| compound | system | method | remark | reaction energy with each species adsorbed separately [eV] |
|---|---|---|---|---|
| reaction Rh(MeCp)(chd)* + O* → Rh(cyclo[CH2CHCHCHCHCH])(MeCp)* + OH* on Rh(100) | chd: 1,3-cyclohexadiene | RPBE//rev-vdW-DF2 | this method puts whole depositions too far uphill; an adsorbed state has a lower form, perhaps behind a barrier; a bond is so stretched that an adsorbate may be little more than its pieces | -1.93 |